{"formula": "monoclinic RbPaGeO5", "sg": "C2/c", "xc": "r²SCAN", "field gradient Vzz (Ge) [×10²¹ V/m²]": -1.57, "field gradient's asymmetry (Ge)": 0.54, "quadrupole coupling size (Ge) [MHz]": 7.44, "highest NQR line (Ge) [MHz]": 1.21}